Crystal & Symmetry & System & Method & Remark & Result \\
\hline
TaCo2Al & Fm-3m & -2% biaxial strain in the (110) plane & PBEsol & - & μ_orb of the most magnetic element 0.050 μ_B; half-trace of the in-plane stress tensor (compression negative) -8.917 GPa \\
Mn2CoGe & P4/mmm & - & optPBE-vdW & - & μ_orb of the most magnetic element 0.021 μ_B \\
LaMnNP & P4/nmm & +1.5% biaxial strain in the (001) plane & r2SCAN & doubtful & μ_orb of the most magnetic element 0.010 μ_B; strain energy per atom 6.773 meV atom⁻¹; half-trace of the in-plane stress tensor (compression negative) 4.696 GPa \\
Mn3Ge & Pm-3m, #221 & uniaxial strain ε = -1.5% along [001] & PBEsol & - & μ_orb of the most magnetic element 0.015 μ_B; strain energy per atom 0.449 meV atom⁻¹; stress along the uniaxial loading direction (positive for tension) -0.825 GPa \\
CoPd3 & I4/mmm, #139 & - & LDA & - & μ_orb of the most magnetic element 0.110 μ_B \\
Mn3Si & Fm-3m & +1% biaxial strain in the (001) plane, other dimensions held & PBEsol & doubtful & μ_orb of the most magnetic element 0.012 μ_B; strain energy per atom 2.867 meV atom⁻¹; half-trace of the in-plane stress tensor (compression negative) 4.702 GPa \\
Mn2FeSn & P4/mmm, #123 & keeping the Mn2FeGe lattice & PBEsol & - & μ_orb of the most magnetic element 0.021 μ_B \\
MnCoGe & I4mm, #107 & - & PBEsol & - & μ_orb of the most magnetic element 0.013 μ_B; Poisson's ratio ν_H in the Hill approximation 0.340; longitudinal wave velocity of the polycrystalline aggregate 5.208 km/s; isotropic aggregate V_S 2.562 km/s; Debye temperature derived from elastic moduli 377.9 K \\
Co2GaGe & Fm-3m, #225 & uniaxial strain ε = +2.25% along [111] & WC & - & μ_orb of the most magnetic element 0.026 μ_B \\
Ir3Co & I4/mmm, #139 & [001] axis strained by +2%, remaining dimensions unchanged & r2SCAN & doubtful & μ_orb of the most magnetic element 0.040 μ_B; strain energy per atom 8.602 meV atom⁻¹; stress along the uniaxial loading direction (positive for tension) 9.836 GPa \\
FeNi & Pmma, #51 & - & LDA & - & μ_orb of the most magnetic element 0.054 μ_B \\
MnCo2Ni & I-4m2, #119 & - & PBEsol & - & μ_orb of the most magnetic element 0.021 μ_B; Hill shear modulus 132.8 GPa; polycrystalline Young's modulus (Hill) 336.9 GPa; elastic stiffness c11 337.1 GPa; elastic stiffness c12 190.1 GPa; elastic stiffness c13 188.5 GPa \\
LaMnSiN & P4/nmm, #129 & uniaxial strain ε = -3.6% along [001] & r2SCAN & doubtful & μ_orb of the most magnetic element 0.015 μ_B; strain energy per atom 13.79 meV atom⁻¹; stress along the uniaxial loading direction (positive for tension) -7.768 GPa \\
Fe2Sb3 & R-3c, #167 & biaxially strained by +1.5% in the (0001) plane & r²SCAN+rVV10 & doubtful & μ_orb of the most magnetic element 0.097 μ_B; strain energy per atom 2.690 meV atom⁻¹; half-trace of the in-plane stress tensor (compression negative) 1.372 GPa \\
Co4PdCu & P-6, #174 & - & LDA & - & μ_orb of the most magnetic element 0.074 μ_B; Poisson's ratio ν_H in the Hill approximation 0.331; longitudinal wave velocity of the polycrystalline aggregate 5.974 km/s; isotropic aggregate V_S 3.002 km/s; Debye temperature derived from elastic moduli 451.3 K \\
TaIrCo4 & F-43m & +1.5% biaxial strain in the (001) plane & r2SCAN & doubtful & μ_orb of the most magnetic element 0.067 μ_B; strain energy per atom 5.825 meV atom⁻¹; half-trace of the in-plane stress tensor (compression negative) 5.290 GPa \\
CoIr2Zn & P4mm, #99 & - & PBEsol & - & μ_orb of the most magnetic element 0.051 μ_B; Hill shear modulus 125.7 GPa; polycrystalline Young's modulus (Hill) 321.6 GPa; elastic stiffness c11 475.5 GPa; elastic stiffness c12 111.0 GPa; elastic stiffness c13 193.3 GPa \\
MnCo & Pm-3m, #221 & - & LDA & - & μ_orb of the most magnetic element 0.028 μ_B \\
Mn3Sn & Fm-3m, #225 & uniaxial strain ε = -1.5% along [001] & r²SCAN+rVV10 & not the ground state; doubtful & μ_orb of the most magnetic element 0.008 μ_B; strain energy per atom 0.168 meV atom⁻¹; stress along the uniaxial loading direction (positive for tension) -0.137 GPa \\
MnFe3PtPd & Pmm2 & - & r2SCAN & doubtful & μ_orb of the most magnetic element 0.048 μ_B \\
L12 PtNi3 & - & biaxially strained by +1% in the (111) plane & WC & - & μ_orb of the most magnetic element 0.023 μ_B \\
CrTiNbN3 & I4mm, #107 & - & r2SCAN & not the ground state; doubtful & μ_orb of the most magnetic element -0.022 μ_B \\
WPt2Co & Cmcm, #63 & - & r²SCAN+rVV10 & doubtful & μ_orb of the most magnetic element 0.063 μ_B \\
ScFeC2 & Amm2, #38 & +1.6% biaxial strain in (001), no Poisson relaxation & PBEsol & - & μ_orb of the most magnetic element 0.028 μ_B; strain energy per atom 6.458 meV atom⁻¹; half-trace of the in-plane stress tensor (compression negative) 6.239 GPa \\
CoAu3 & I4/mmm, #139 & - & PBEsol & not the ground state & μ_orb of the most magnetic element 0.089 μ_B; Hill shear modulus 32.22 GPa; polycrystalline Young's modulus (Hill) 91.11 GPa; elastic stiffness c11 195.6 GPa; elastic stiffness c12 168.5 GPa; elastic stiffness c13 163.7 GPa \\
HfMnCoPt & Pmmm, #47 & keeping the VMnCoPt lattice & r2SCAN & doubtful & μ_orb of the most magnetic element 0.004 μ_B \\
BaCo2Ge & P63/mmc, #194 & 6 GPa & r2SCAN & doubtful & μ_orb of the most magnetic element 0.051 μ_B \\
Heusler MnCo2Ge & - & +3% biaxial strain in (001), no Poisson relaxation & LDA & - & μ_orb of the most magnetic element 0.019 μ_B; strain energy per atom 30.13 meV atom⁻¹; half-trace of the in-plane stress tensor (compression negative) 13.63 GPa \\
FeCo2Ge & P4/mmm & +1.6% biaxial strain in the (001) plane, other dimensions held & PBEsol & - & μ_orb of the most magnetic element 0.070 μ_B; strain energy per atom 6.799 meV atom⁻¹; half-trace of the in-plane stress tensor (compression negative) 6.199 GPa \\
MoFe2Pt & I-4m2, #119 & - & PBEsol & doubtful & μ_orb of the most magnetic element 0.065 μ_B \\
CoNi2Li & P4/mmm & on the lattice of CoNi2Zn & PBEsol & - & μ_orb of the most magnetic element 0.075 μ_B \\
Y6FeAs2 & P-62m, #189 & - & r2SCAN & doubtful & μ_orb of the most magnetic element 0.061 μ_B \\